Computed values

Si on C's site near the interface of nitrided SiO2 on the polar faces of 4H-SiC, 0.7 Å into the 4H-SiC from interface 1, the Si face, (0001), of 4H-SiC against nitrided SiO2, at a site bonded to 4 Si by TASK (remark: one site in one model; includes a wider rearrangement of the stack; the same calculation in HSE06 missed its lab check) => +1/0 trap level above the valence band edge of 4H-SiC 1.10 eV